* Ta₂BS₂ (space group R-3m): GGA-PBEsol ΔHf -1.0 eV per atom
* Cu₇Se₄ (space group I4₁/amd): r²SCAN ΔHf -0.1 eV per atom
* Mg11Zn4TiS16 (space group I-42m): r²SCAN ΔHf -1.4 eV per atom
* Ag₂₃PbTcSb₇O₃₂ (space group C2): r²SCAN ΔHf -0.8 eV per atom
* EuHfS₃ (space group Pnma): r²SCAN ΔHf -2.1 eV per atom
* Lu₃MgAs₃Te (space group P-3m1): r²SCAN+rVV10 ΔHf -1.4 eV per atom
* ZnSc₄Ga₂GeS₁₂ (space group P2₁): r²SCAN ΔHf -1.4 eV per atom
* SnGe₂ (space group Imm2): r²SCAN ΔHf 0.0 eV per atom